Simulation summary

We ran ωB97M-V//r2SCAN+rVV10 on the reaction H* + H* → H2(g) (recombinative desorption; both atoms leave one Ge atom) with both atoms from the first of two neighbouring top atoms that aren't dimerised (GeH-H and GeH-H) on Ge(001)-(2×1)-H surface with the in-plane lattice strained −1.5% from its unstrained value (2.48 nm² cell) (remark: not checked against measurements) and found that its net reaction energy to the desorbed, separated products is 1.09 eV and its energy change of reaction up to the adsorbed products is 1.18 eV. When the reaction O-H* + O-Sn(NMe2)3* → (O)2Sn(NMe2)2* + HNMe2 (later ligand exchange; following O-H* + Sn(NMe2)4 → O-Sn(NMe2)3* + HNMe2; the grafted Sn is bonded to two O of the surface) on a-InGaZnO4 with 6.9 OH/nm² (1.16 nm² cell) is calculated with r2SCAN+rVV10 (remark: one patch of a glass that a learned potential made), the zero-point correction to the activation barrier is -0.04 eV. We ran HSE06 on r2SCAN geometries on the coherent twin boundary on (111) in AlN in F-43m (a rotation twin) and found that its fault-induced potential step ΔV (electron potential energy), crossing towards the cation face is 0.248 eV. When the reaction APTES → C9H22NO3Si* + H* (by C-H scission; APTES = (3-aminopropyl)triethoxysilane) on clean (110) surface of tungsten (1.13 nm² cell, gas at 10 Pa) is calculated with transition-state theory on optB88-vdW//r2SCAN+rVV10 (remark: r2SCAN+rVV10 missed its lab check on sticking probabilities; with estimated vibrations), the log10 of net reaction events per site per second at 150 °C, disregarding competing reactions is 4.2, the log10 of net reaction events per site per second at 250 °C, disregarding competing reactions is 4.2, the log10 of net reaction events per site per second at 350 °C, disregarding competing reactions is 4.2 and the log10 of net reaction events per site per second at 450 °C, disregarding competing reactions is 4.1. We ran LAK + defect scattering theory on a substitutional Bi impurity in Ta in Im-3m and found that its dilute-limit defect resistivity per at.% is 8.76 μΩ cm per at.%. When HfCp2Cl2 adsorbed on α-cristobalite SiO2(101) with 2.4 OSiMe3 and 2.4 OH per nm² (coverage 0.61 per nm², intact) is calculated with r2SCAN+rVV10 (remark: distant slab atoms move, so it may depend on the cell's size; one of several forms of this termination), the slab deformation energy is 0.35 eV, the deformation energy of the adsorbate is 0.04 eV, the interaction energy of adsorbate and substrate frozen in their adsorbed geometries is -0.98 eV and the nonlocal vdW term of the adsorption energy is -0.68 eV. We ran PBEsol (partly with r2SCAN force constants) + T-matrix and Boltzmann transport on Hf at the Ga position in alpha-Ga2O3 in R-3c (charge +1, no free-carrier scattering, 1e20 defects/cm³, averaged over directions) (remark: the same calculation in r2SCAN missed its lab check on dopants that give free carriers; the defect's scattering is probably a little low) and found that its lattice thermal conductivity reduction at room temperature is 16 % and its increase in inverse thermal conductivity at room temperature is 12 m K/kW. We ran rev-vdW-DF2//r2SCAN+rVV10 on the etch step (*Si)2GeF2 + HF(g) + H2O(g) → (*Si)GeF3 + *SiH + H2O(g) (HF breaking the Ge-Si back bond, with H2O as the proton's relay; once the site has reacted with 1 HF) on Si0.5Ge0.5(100)-(2×1) with its dimer atoms each bearing one H (at a site where one Ge atom starts bonded to F at 1.74, F at 1.76, Si at 2.39, Si at 2.39 Å, 1.22 nm² cell) (remark: not checked against measurements; one random arrangement of the alloy) and found that its total adsorption energy of both molecules before reaction, negative if bound is -0.91 eV, its reaction energy at infinite separation of both reactants and products is 0.10 eV, its lowest reaction energy found among the sites, separated reactants to separated products is -0.21 eV and its ΔE_rxn (separated reactants → adsorbed products, before desorption) is -0.27 eV.